Computed values

crystal; space group; case; theory; remark; result
(101)-oriented tetragonal Nb3B2 surface; P4/mbm, no. 127; 5.8-Å-thick slab; r²SCAN; -; surface energy 3.46 J/m2
SnAu2F8; -; Hg_{Au} defect in a sheet, site fraction 1/6; HSE12s; doubtful; computed widest gap near the Fermi level 2.317 eV
La4GeAsS2; P2/m; neutral La vacancy (next to 1 As, 2 Ge and 3 S), 32-atom cell; r²SCAN; -; density of states within about 0.4 eV of the Fermi level 0.294 states/eV per atom
Ba3MnNb2O9; P-3m1; neutral Nb vacancy, 30-atom cell; HSE; doubtful; computed widest gap near the Fermi level 1.543 eV
(110)-oriented quaternary Heusler MnRhCoSn surface; F-43m, no. 216; 6.4-Å-thick slab; r²SCAN; -; net magnetic moment 1.41 μB/atom
Lu2SiGeO7; Cm; -; r²SCAN-L; -; hole mass (harmonic mean over directions) 2.987 m_e
trigonal TaW3Se5Te3; P3m1, no. 156; Cl_{Se} defect (site 1 of 5), site fraction 1/15; rev-vdW-DF2; doubtful: it includes the strain energy of another functional's geometry; substitution energy 0.72 eV
rhombohedral FrKCl2; R-3m, no. 166; neutral V_{Cl} defect, 28-atom supercell, referenced to the pure elements; LDA; doubtful: it includes the strain energy of another functional's geometry; formation energy 4.40 eV
tetragonal Ca2Cu3ZnGa4; P-4m2, no. 115; neutral Ca_{Ga} defect (site 2 of 3), 30-atom supercell; GGA-PBEsol; -; density of states within about 0.4 eV of the Fermi level 0.423 states/eV per atom
LaVNiP2; I-4m2; Sr substituting for La, 1 in 5; GGA-PBEsol; -; "density of states within about 0.4 eV of the Fermi level 0.744 states/eV per atom; spin polarisation near the Fermi level 7.75 %; net spin moment of the cell 5.768 μB; largest spin moment on one atom 0.850 μB"
orthorhombic calcium titanium oxide; -; Ba_{Ca} defect, site fraction 1/8; GGA-PBEsol; -; substitution energy 0.92 eV
orthorhombic La3Cu; Pnma, no. 62; Co_{Cu} defect, 12.5% Co-doped; r²SCAN; -; density of states within about 0.4 eV of the Fermi level 1.175 states/eV per atom
orthorhombic CaMg2MnSe4; Fmmm, no. 69; P_{Se} defect (next to 1 Ca, 4 Mg and 1 Mn), site fraction 1/16; HSE; -; "computed widest gap near the Fermi level 1.093 eV; computed gap between filled and empty levels 0.707 eV; net spin moment of the cell 1 μB; largest spin moment on one atom 4.555 μB"
Zn2HfO4; Imma; B substituting for Zn (4-fold site), 1 in 8; GGA-PBEsol; -; substitution energy 1.45 eV
orthorhombic LaNi2Ga5; Immm, no. 71; -; r²SCAN; -; "density 7.470 g/cm³; mean distance to the nearest neighbour 2.446 Å; lattice constant a 4.021 Å; lattice constant b 6.901 Å; lattice constant c 9.693 Å; mean distance from Ni to its 7 nearest neighbours 2.441 Å"
tetragonal SnPbTi2O6; I4mm, no. 107; -; HSE; -; volume 13.5 Å³/atom